Simulation summary

Ba₂SrMgO (space group #123)
functional: SevenNet-0 (machine-learned potential)
cell volume per atom: 33.8 Å³ per atom

IrNiSi₄ (space group #123)
functional: DFT-HSE06
electronic density of states near the Fermi level (within about 0.2 eV): 0.141 states/eV per atom

CoNi₃F₄Br₄ (space group #8)
functional: DFT-HSE06
remark: not the ground state
maximum spin magnetic moment on a single atom: 2.667 Bohr magnetons

InNiSb (space group #216)
functional: DFT-r2SCAN
cell volume per atom: 20.1 Å³ per atom

TaVIr₂ (space group #119)
functional: DFT-HSE06
formation enthalpy: -0.60 eV/atom

ScPS₂ (space group #15)
functional: LAK
electronic density of states near the Fermi level (within about 0.2 eV): 0.404 states/eV per atom

MgSbO₂F (space group #11), -2% axial strain in the [001] direction
functional: r2SCAN+rVV10
cell volume per atom: 13.1 Å³ per atom

ScNbRh₄ (space group #216)
functional: DFT-PBEsol
minimum optical phonon frequency ω_min at the Γ point (imaginary modes negative): -106.7 cm⁻¹

SnTiPtSe₆ (space group #146)
functional: rSCAN
remark: doubtful: it includes the strain energy of another functional's geometry
energy relative to the composition-weighted average of SnPt₂Se₆ and SnTi₂Se₆ in their R3̄ forms: 40.21 meV atom⁻¹

CsLiMgS₂ (space group #119)
functional: DFT-PBEsol
compression modulus: 28 GPa

double perovskite LiBa₂O₆I
functional: SevenNet-l3i5 (machine-learned potential)
cell volume per atom: 14.3 Å³ per atom

Y4ZnGa3 (space group P4/mmm)
functional: BLYP
formation enthalpy: -0.53 eV/atom

Na₃Sr₃P₂Sb (space group #189)
functional: DFT (LDA)
cell volume per atom: 25.6 Å³ per atom

Cu₂MoBr₆ (space group #148)
functional: TM
net magnetic moment μ: 0.22 μB/atom

ZnHgWO4 (space group Cc)
functional: DFT-PBEsol
average electron effective mass: 0.65 m₀

SrZrN₂ (space group #166), +3.6% (0001) biaxial strain, out-of-plane dimension fixed
functional: vdW-DF2
E(ε) − E(0): 41.23 meV atom⁻¹
average in-plane stress (tensile positive): 10.91 GPa